DFT results

Formula  Symmetry  Functional  Remark  Formation energy referenced to the R-3m phases of Pb4S3 and Pb4Se3 [meV per atom]
ordered Pb4Se1.5S1.5  C2/m, #12  DFT (r2SCAN)  doubtful: the cell and its end members may not have kept one structure  3.004
ordered Pb4Se2.5S0.5  C2/m, #12  DFT (LDA)  doubtful: it includes the strain energy of another functional's geometry  0.280